Calculated properties

| compound | symmetry | system | functional | remark | result |
|---|---|---|---|---|---|
| LuY2Fe9 | R-3m | - | SevenNet-l3i5 (machine-learned potential) | - | volume 15.1 Å³ per atom |
| Co6 W7 | R-3m | -1.2% isotropic strain within the (10-10) plane | r2SCAN | - | electronic density of states near the Fermi level (within about 0.4 eV) 0.792 states/eV per atom; strain-induced change in total energy 5.259 meV atom⁻¹; mean in-plane stress σ∥ (positive = tensile) -6.269 GPa |
| Bi1 Pt1 Se1 | Pmn2₁ | - | WC | doubtful: it includes the strain energy of another functional's geometry | enthalpy of formation -0.26 eV atom⁻¹ |
| Hf2 Pt1 Se8 Ti1 | P2/m | under an applied pressure of 2 GPa | HSE06 | doubtful | computed band gap Eg 0.32 eV |